{"compound": "calcite-type GaBO3", "space_group": "R-3c", "method": "harmonic phonons in HSE06 (as a correction to r2SCAN's)", "HSE06 rms displacement of O along one axis at 298 K [Å]": 0.064, "average vibrational frequency of oxygen atoms with the HSE06 hybrid functional [cm^-1]": 558}
{"compound": "MgZn3O4", "space_group": "Cm", "method": "harmonic phonons in HSE06 (as a correction to r2SCAN's)", "HSE06 rms displacement of O along one axis at 298 K [Å]": 0.08, "average vibrational frequency of oxygen atoms with the HSE06 hybrid functional [cm^-1]": 453}